First-principles data

formula & space group & system & functional & remark & result \\
\hline
wurtzite GaN & P63mc & Mn on Ga's site next to interstitial N, charge -1, spin 2, about Cs symmetry & HSE06 & - & net spin on all the Ga atoms 0.08 electrons; net spin on all the Mn atoms 3.96 electrons; net spin on all the N atoms -0.04 electrons \\
HfZrO$_{4}$ (HZO) & Pc & $\mathrm{Ga_{Hf}}$-$\mathrm{V_{O}}$ pair, polar orthorhombic polymorph, (001) planes occupied alternately by hafnium and zirconium, net charge -2, electron spin 1/2, at the oxygen position averaging 2.11 Å from 2 Hf and 1 Zr, symmetry close to C1 & r²SCAN on HSE06 geometries & - & net spin on all the Ga atoms 0.24 electrons; net spin on all the Hf atoms 0.14 electrons; net spin on all the O atoms 0.31 electrons; net spin on all the Zr atoms 0.32 electrons \\
beta-gallium oxide & C2/m & $\mathrm{Pd_{Ga}}$, 0 charge state, spin-1/2, at the Ga site with 6 O neighbors at an average distance of 2.00 Å, near-C1 symmetry & HSE06 & - & net spin on all the Ga atoms 0.01 electrons; net spin on all the O atoms 0.36 electrons; net spin on all the Pd atoms 0.63 electrons \\
zinc-blende GaP & F-43m & Ru on Ga's site, charge -1, spin 1, about C3v symmetry & r²SCAN on HSE06 geometries & the ground state is unsure & net spin on all the Ga atoms 0.31 electrons; net spin on all the P atoms 0.65 electrons; net spin on all the Ru atoms 1.04 electrons \\